Simulation summary

SSb2 [P-3m1] by r2SCAN+D4 → average volume per atom 28 Å³/atom
GeK2MgTe4 [I-42m] by r²SCAN → optical dielectric constant calculated with r2SCAN 6.30
AlC2Hf3 MAX phase, gap: HSE06 by r2SCAN, with independent particles → layer thickness d (OD = 3, λ = 193 nm) 58 nm, refractive index n of the film at 193 nm 1.82, film extinction coefficient at 193 nm 1.86
TlPbCuAs2S5 [P-1] by a photodiode's simulation (drift-diffusion, with HSE06's gap and AMSET on r2SCAN's bands) → product of 3 dB bandwidth and QE 0.00 GHz
InSc4Zn3 [R-3m] by r2SCAN, harmonic → single-axis r.m.s. atomic displacement √⟨u²⟩ of Zn at T = 298 K (r2SCAN meta-GGA) 0.110 Å
CaGeO3 (calcium metagermanate) [P-1] by r²SCAN → Debye average elastic wave velocity (vm) 3.32 km/s, longitudinal sound velocity along the fastest direction 6.71 km/s, lowest elastic wave velocity along any direction 2.10 km/s, polycrystalline acoustic impedance 22.0 MRayl, Cahill minimum thermal conductivity κ_min at 300 K 1.00 W/m-K
OSb3Te3 [P63/m] by r2SCAN+rVV10 → average volume per atom 30 Å³/atom
coloradoite (mercury telluride) by Boltzmann equation in r2SCAN+rVV10 → ⟨Γ/ω⟩ (phonon BTE, r2SCAN, 300 K) 10.73 %
TiTaSe [P4/nmm], gap: HSE06, wavelength: 365, period: 100, width: 30, height: 150 by PBEsol, with independent particles → refractive index n of the film at 365 nm 2.85, film extinction coefficient at 365 nm 2.52
Zn2SnSiP4 [I-4] by Boltzmann equation in r2SCAN → off-diagonal fraction κOD/κL at 300 K (BTE, r2SCAN) 0.28 %, κL,max/κL,min at 300 K (r2SCAN, BTE) 1.12, r2SCAN BTE phonon thermal conductivity κph in the direction of poorest heat conduction at 300 K 25.67 W/m-K, ⟨Γ/ω⟩ (phonon BTE, r2SCAN, 300 K) 0.83 %, directionally averaged lattice contribution to the thermal conductivity at 300 K (DFT, r2SCAN) 27.8 W/m-K
CuGaMn [P63/mmc], (0001) slab by r²SCAN → WF 3.7 eV
B6As [R-3m] by r2SCAN+rVV10 → D_calc 3.61 g/cm³, energy above the lowest-energy combination of other phases -178 meV per atom, cohesive energy 6.05 eV/atom [expt.: density 3.58 g/cm³ (rhombohedral)]
ordered Mg0.75Hg0.25Te [I-42m], temperature: 900, bands: hse06, carriers: holes, doping: 19 by strained cells' levels (r2SCAN, without spin-orbit coupling) → valence-band deformation potential 1.0 eV
Ca2ClP [R-3m], (0001) slab by r2SCAN+rVV10 (remark: may be polar) → surface energy per unit area 1.0 J/m^2
Ca2IrO3 [Immm] by r²SCAN → average volume per atom 13 Å³/atom
AsPr3Se2 [P-3m1] by r²SCAN → ΔHf -2.0 eV/atom
CuHoPbSe3 [Pnma] by HSE06 (remark: 4f levels left out) → calculated minimum vertical gap between the valence and conduction bands 2.15 eV
AuSb [Fm-3m], (100) surface by r2SCAN+rVV10 → WF 4.6 eV
quadruple perovskite Cu3O12Sn4Sr by r2SCAN+U with independent particles and r2SCAN+U's gap, where absorption reaches 1 per μm (remark: 0.82 eV above the gap) → absorption onset (α = 1 μm⁻¹) 2.96 eV
MnPtZn2 [Fm-3m] by r²SCAN → magnetization M 1.0 μ_B/atom
BInNb2 [P63/mmc], wavelength: 633, thickness: 10 by r2SCAN, for the best-conducting or the mean polarisation (remark: above a zero of ε1 at 0.39 eV that is too damped to count) → lowest plasmon resonance energy (max-conductivity or avg. polarization) 18.47 eV
B7ReSc3 [Cmcm] by r²SCAN (remark: the magnetic order is undecided) → largest atom-resolved magnetic moment 0.31 Bohr magnetons, volume magnetization μ0M 0.05 T, unsigned degree of spin polarisation at EF 34 %, energy gain of the FM state over the most stable alternative spin configuration 2 meV per magnetic atom
AgAlCdTe3 [Cc] by r²SCAN → ΔHf -0.5 eV/atom
Al2(CN2)3 [R-3c] by the Bethe-Salpeter equation for an X-ray absorption spectrum (on r2SCAN's bands) → BSE absorption cross-section at the first N K-edge peak 2.41 Mb
Ca3TmRh8 [R3m] by anisotropic Eliashberg theory in r2SCAN → anisotropic Migdal–Eliashberg critical temperature Tc (r²SCAN, SOC-corrected where applicable) 7.1 K
Ba2InSe5Y [Cmc21] by r²SCAN → r2SCAN-BTE κl ∥ a at 300 K 2.60 W/m-K, lattice thermal conductivity along the b axis at 300 K (BTE, r2SCAN) 0.84 W/m-K, c-axis lattice thermal conductivity at 300 K from the Boltzmann transport equation with r2SCAN 1.13 W/m-K, phonon mean-free-path at a normalised accumulated thermal conductivity of 0.5 at 300 K (Peierls–Boltzmann equation, r²SCAN) 19.9 nm, isotope-pure κph at T = 300 K, averaged over directions (BTE, r2SCAN) 1.54 W/m-K, r2SCAN BTE 4ph share of heat-carrying phonon scattering at T = 300 K 7.5 %
BaCe(PO4)2 (barium cerium(IV) phosphate) [C2/m] by r2SCAN+rVV10 → average volume per atom 15 Å³/atom
As3Ga2In [Cc] by a fit to the RPA's screening (on r2SCAN's bands) → screening wave vector 1.18 Å⁻¹
O24P6Sn3W [R3] by G0W0 from r2SCAN, before the exciton → calculated QP gap Eg (G₀W₀, no e–h interaction) 5.52 eV
Ca2Si3 [Cmcm] by r²SCAN → calculated electronic band gap 0.0 eV
BFeTb [Pnma], wavelength: 633, thickness: 10 by r2SCAN, from the optical spectrum → Drude plasma frequency 2.37 eV
K2S5 (potassium pentasulfide) [P212121] by r2SCAN+rVV10 → compression modulus 18 GPa